{"compound": "Sc9Sn3N2", "space_group": "P-3m1", "method": "r2SCAN", "average partial charge on scandium by Bader partitioning [e]": 1.28, "average partial charge on tin by Bader partitioning [e]": -2.37, "average partial charge on nitrogen by Bader partitioning [e]": -2.08}
{"compound": "Y5NiAg4", "space_group": "P4/mmm", "method": "r2SCAN", "minimum yttrium–nickel bond distance d_min [Å]": 2.98, "minimum yttrium–silver bond distance d_min [Å]": 3.12}